Calculated properties

Compound; Space group; System; Theory; Molybdenum Bader net charge at a total defect charge of +3 [e]; Molybdenum Bader net charge at a total defect charge of +2 [e]; Molybdenum Bader net charge at a total defect charge of +1 [e]; Molybdenum Bader net charge at a total defect charge of 0 [e]
rhombohedral Bi2Se3; R-3m; Mo on Bi's site; r2SCAN+rVV10; 1.42; 1.37; 1.32; 1.22